Computed values

Crystal; Case; Method; Remark; Result
Li and Zr co-doped wurtzite GaN (12.5% and 25% of cation sites, respectively); σ = 0, monodomain, single SQS configuration, Ga30Zr12Li6N48; GGA-PBEsol; the same calculation in r2SCAN+rVV10 missed its lab check; "piezoelectric charge coefficient (d33) 31.4 pm/V; piezoelectric charge coefficient (d31) -10.5 pm/V; piezoelectric charge coefficient (d15) -3.1 pm/V; piezoelectric strain coefficient d33,f of a laterally clamped film, along c 18.03 pm/V"
wurtzite Al0.75Sc0.25N with Gd on 2.08% of the cation sites; stress-free, one quasi-random Al35Sc12GdN48 cell, single domain; r2SCAN+rVV10; this method missed its lab check; "piezoelectric charge coefficient (d33) 14.7 pm/V; piezoelectric charge coefficient (d31) -5.6 pm/V; piezoelectric charge coefficient (d15) -3.0 pm/V; piezoelectric strain coefficient d33,f of a laterally clamped film, along c 8.93 pm/V"
Be and Si co-doped wurtzite GaN (16.7% and 16.7% of cation sites, respectively); σ = 0, monodomain, single SQS configuration, Ga32Be8Si8N48; r2SCAN meta-GGA; the same calculation in r2SCAN+rVV10 missed its lab check; "piezoelectric charge coefficient (d33) 1.7 pm/V; piezoelectric charge coefficient (d31) -0.8 pm/V; piezoelectric charge coefficient (d15) -1.4 pm/V; piezoelectric strain coefficient d33,f of a laterally clamped film, along c 1.38 pm/V"
wurtzite ZnO alloyed with Mg at 41.7% of the cation sites; σ = 0, monodomain, single SQS configuration, Zn28Mg20O48; r2SCAN meta-GGA; the same calculation in r2SCAN+rVV10 missed its lab check; "piezoelectric charge coefficient (d33) 14.9 pm/V; piezoelectric charge coefficient (d31) -6.8 pm/V; piezoelectric charge coefficient (d15) -10.0 pm/V; piezoelectric strain coefficient d33,f of a laterally clamped film, along c 7.53 pm/V"
Zn and Si co-doped wurtzite Al0.75Sc0.25N (2.08% and 2.08% of cation sites, respectively); σ = 0, monodomain, single SQS configuration, Al34Sc12SiZnN48; r2SCAN meta-GGA; the same calculation in r2SCAN+rVV10 missed its lab check; "piezoelectric charge coefficient (d33) 12.7 pm/V; piezoelectric charge coefficient (d31) -4.8 pm/V; piezoelectric charge coefficient (d15) -2.6 pm/V; piezoelectric strain coefficient d33,f of a laterally clamped film, along c 8.04 pm/V"
cadmium-doped HfO2 in the polar Pca2_1 phase, Cd on 9.38% of cation sites with compensating V_O on 4.69% of O sites; fully relaxed, one Hf29Cd3O61 special quasirandom structure (SQS), single-domain, x_1 along the long axis and x_3 along P, with P referenced to fluorite; r2SCAN+rVV10; not checked against measurements; "piezoelectric charge coefficient (d33) -2.3 pm/V; piezoelectric charge coefficient (d31) 4.5 pm/V; piezoelectric charge coefficient (d32) -5.6 pm/V; piezoelectric charge coefficient (d15) 10.5 pm/V; piezoelectric charge coefficient (d24) 10.7 pm/V; piezoelectric strain coefficient d33,f of a laterally clamped film, along c -2.83 pm/V"
wurtzite GaN with B on 8.33% of the cation sites; stress-free, one quasi-random Ga44B4N48 cell, single domain; DFT-LDA; the same calculation in r2SCAN+rVV10 missed its lab check; "piezoelectric charge coefficient (d33) 2.2 pm/V; piezoelectric charge coefficient (d31) -1.3 pm/V; piezoelectric charge coefficient (d15) -2.8 pm/V; piezoelectric strain coefficient d33,f of a laterally clamped film, along c 1.61 pm/V"
Pca2_1 ZrO2:La with 6.25% La on the cation sublattice and 1.56% compensating plus 1.56% uncompensated V_O on the O sublattice; fully relaxed, one Zr30La2O62 special quasirandom structure (SQS), single-domain, x_1 along the long axis and x_3 along P, with P referenced to fluorite; r2SCAN meta-GGA; "not checked against measurements; the gap is narrow, which makes responses unsure"; "piezoelectric charge coefficient (d33) -2.6 pm/V; piezoelectric charge coefficient (d31) -3.7 pm/V; piezoelectric charge coefficient (d32) -3.6 pm/V; piezoelectric charge coefficient (d15) -4.8 pm/V; piezoelectric charge coefficient (d24) 8.1 pm/V; piezoelectric strain coefficient d33,f of a laterally clamped film, along c -4.80 pm/V"
polar orthorhombic (Pca21) ZrO2 with Al on 3.12% of the cation sites and Ta on 3.12% of the cation sites; fully relaxed, one Zr30AlTaO64 special quasirandom structure (SQS), single-domain, x_1 along the long axis and x_3 along P, with P referenced to fluorite; DFT-LDA; not checked against measurements; "piezoelectric charge coefficient (d33) -3.4 pm/V; piezoelectric charge coefficient (d31) -1.7 pm/V; piezoelectric charge coefficient (d32) -2.9 pm/V; piezoelectric charge coefficient (d15) -2.6 pm/V; piezoelectric charge coefficient (d24) 9.9 pm/V; piezoelectric strain coefficient d33,f of a laterally clamped film, along c -4.94 pm/V"
polar orthorhombic (Pca21) ZrO2 with La on 12.5% of the cation sites, Ce on 6.25% of the cation sites and compensating vacancies on 3.12% of the O sites; stress-free, one quasi-random Zr26La4Ce2O62 cell, single domain, axis 1 the long one and 3 along the polarization as counted from fluorite; DFT-LDA; "not checked against measurements; the polar phase is strongly distorted"; "piezoelectric charge coefficient (d33) -2.8 pm/V; piezoelectric charge coefficient (d31) 3.1 pm/V; piezoelectric charge coefficient (d32) -0.2 pm/V; piezoelectric charge coefficient (d15) 5.5 pm/V; piezoelectric charge coefficient (d24) 11.5 pm/V; piezoelectric strain coefficient d33,f of a laterally clamped film, along c -1.77 pm/V"
Be and Ge co-doped wurtzite AlN (16.7% and 16.7% of cation sites, respectively); σ = 0, monodomain, single SQS configuration, Al32Be8Ge8N48; HSE06 hybrid DFT; the same calculation in r2SCAN+rVV10 missed its lab check; "piezoelectric charge coefficient (d33) 3.9 pm/V; piezoelectric charge coefficient (d31) -1.6 pm/V; piezoelectric charge coefficient (d15) -2.0 pm/V; piezoelectric strain coefficient d33,f of a laterally clamped film, along c 3.08 pm/V"
Zn and Ta co-doped wurtzite GaN (16.7% and 8.33% of cation sites, respectively); σ = 0, monodomain, single SQS configuration, Ga36Zn8Ta4N48; r2SCAN meta-GGA; the same calculation in r2SCAN+rVV10 missed its lab check; "piezoelectric charge coefficient (d33) 3.3 pm/V; piezoelectric charge coefficient (d31) -1.5 pm/V; piezoelectric charge coefficient (d15) -2.6 pm/V; piezoelectric strain coefficient d33,f of a laterally clamped film, along c 2.44 pm/V"
wurtzite ZnO with La on 8.33% of the cation sites and compensating vacancies on 4.17% of the cation sites; stress-free, one quasi-random Zn42La4O48 cell, single domain; r2SCAN meta-GGA; the same calculation in r2SCAN+rVV10 missed its lab check; "piezoelectric charge coefficient (d33) 11.5 pm/V; piezoelectric charge coefficient (d31) -5.5 pm/V; piezoelectric charge coefficient (d15) -8.8 pm/V; piezoelectric strain coefficient d33,f of a laterally clamped film, along c 6.28 pm/V"
Li and Ta co-doped wurtzite GaN (12.5% and 12.5% of cation sites, respectively); σ = 0, monodomain, single SQS configuration, Ga36Li6Ta6N48; GGA-PBEsol; "the same calculation in r2SCAN+rVV10 missed its lab check; the gap is narrow, which makes responses unsure; functionals disagree widely"; "piezoelectric charge coefficient (d33) -0.2 pm/V; piezoelectric strain coefficient d33,f of a laterally clamped film, along c -1.40 pm/V"
wurtzite ZnO with uncompensated vacancies on 4.17% of the O sites; stress-free, Zn48O46 cell, single domain; DFT-LDA; "not checked against measurements; may be wrong, to judge by measurements"; "piezoelectric charge coefficient (d33) 11.0 pm/V; piezoelectric charge coefficient (d31) -5.2 pm/V; piezoelectric charge coefficient (d15) -11.7 pm/V; piezoelectric strain coefficient d33,f of a laterally clamped film, along c 5.70 pm/V"
Ca and Si co-doped wurtzite AlN (25% and 25% of cation sites, respectively); σ = 0, monodomain, single SQS configuration, Al24Ca12Si12N48; r2SCAN+rVV10; "this method missed its lab check; functionals disagree widely"; "piezoelectric charge coefficient (d33) 6.2 pm/V; piezoelectric strain coefficient d33,f of a laterally clamped film, along c 3.78 pm/V"